Computed values

transition-state theory on ωB97M-V//r²SCAN+rVV10 gives dicarbonyl(cyclopentadienyl)cobalt adsorbed on methylated amorphous SiO2 (a model of SiOCH), with 2.8 Si-CH3 and 1.4 OH per nm² (1.45 nm² cell, gas at 10 Pa) (remark: not checked against measurements; one patch of a glass that a learned potential made; the slab may have a lower form) a lg θeq for molecular adsorption at 250 °C, with no reactions considered of -6.6. transition-state theory on rev-vdW-DF2//r²SCAN+rVV10 predicts that (cyclopentadienyl)tris(dimethylamido)hafnium adsorbed on a full inhibitor layer of trimethoxy(propyl)silane (bound by Si(nPr)(OMe)3 → SiC6H15O3* + ½ H2; 1.9 per nm²) on clean ruthenium (0001) surface (supercell area 1.57 nm², p_gas = 10 Pa) (remark: not checked against measurements; with estimated vibrations) has a lg θeq for molecular adsorption at 250 °C, with no reactions considered of -9.8.